DFT results

Compound & Case & Theory & Remark & Mean reaction energy (from zero up to this coverage) [eV] \\
\hline
4H-SiC(0001), with one H on each top Si atom, after replacing 6.1 H per nm² by Cl & reaction H(surface) + 1/2 Cl2(g) → Cl(surface) + 1/2 H2(g), 0.98 nm² cell & RPBE//r2SCAN+rVV10 & r2SCAN+rVV10 missed its lab check on metals; on the hexagonally stacked one of this polytype's two terraces & -1.36 \\
F-covered Si(111) at 5.2 F atoms/nm², starting from the clean (2×2) reconstruction with adatoms and rest atoms & reaction HF(g) → F(surface) + 1/2 H2(g), in-plane supercell area: 1.53 nm2 & r2SCAN+rVV10 & this method missed its lab check on metals; a rebuilt layer, which a real surface needn't reach & -1.97 \\